Calculated properties

r2SCAN molecular dynamics predicts that the recoil ejection of W from the surface of clean W(100) surface (kick along the outward normal to the W atom, which has 9 W-W bonds to the surface and is outermost, 0.80 nm² cell at 0 K, one trajectory after a recoil of 8.911 eV) has a displacement of W along the outward surface normal after 17.16 fs of 0.51 Å, a displacement of W along the outward surface normal after 37.05 fs of 1.05 Å, a displacement of W along the outward surface normal after 60.09 fs of 1.58 Å, a displacement of W along the outward surface normal after 82.45 fs of 2.02 Å, a displacement of W along the outward surface normal after 114.15 fs of 2.55 Å and a displacement of W along the outward surface normal after 150.06 fs of 3.05 Å.